DFT results

## Mg2CdSe3 (Cc, monoclinic)
MACE-MPA-0+D3(BJ) (machine-learned potential) results
volume: 27 Å³ per atom

## In2Ga2AlSb5 (I-4m2, tetragonal)
DFT (PBEsol) results
elastic constant C44: 32.43 GPa
Poisson's ratio (Hill average): 0.274
Vickers hardness (empirical estimate): 3.843 GPa
longitudinal speed of sound in a polycrystal: 3.895 km/s
transverse speed of sound in a polycrystal: 2.175 km/s
elastic Debye temperature: 229.4 K

## hexagonal CdS, under 6 GPa pressure
HSE06 hybrid DFT results
calculated smallest direct gap: 2.194 eV
expt.: CdS (wurtzite, P63mc) at ambient pressure: band gap 2.42 eV (at Γ)

## Mg2Zn4SeS4Te (P3, trigonal)
r2SCAN meta-GGA results
mean electronic relative permittivity: 5.306
long-wavelength refractive index (mean over directions): 2.303
birefringence (extraordinary less ordinary index): -0.021

## Mg2TeO5 (Cmcm)
GAM results
calculated band gap: 2.3 eV

## RbBrF (I4/mmm, tetragonal)
HSE06 hybrid DFT results
volume: 28 Å³ per atom

## Na2TiCrSe4 (P2/m, monoclinic)
WC results
spin polarisation near the Fermi level: 98.89 %
largest spin moment on one atom: 3.375 μB

## Ta4Mo5 (P-3m1, trigonal)
HSE06 hybrid DFT results
density of states within about 0.2 eV of the Fermi level: 0.497 states/eV per atom